First-principles data

Formula  Case  Theory  Remark  Quadrupole coupling C_Q of ¹⁷O [MHz]
a-InGaO (In:Ga = 2:1)  O atom (bonded to 2 In and 1 Ga; 2.39 Å from the defect) at interstitial H (charge -1; as a hydroxyl; nearest metals Ga at 2.4 Å, In at 2.6 Å, Ga at 2.8 Å, In at 3.0 Å and In at 3.1 Å)  HSE06 on r2SCAN geometries  such values missed their lab check; a learned potential made the glass; metals trap two of the electrons, and in HSE06 such forms are almost never as stable as charge +1  5.69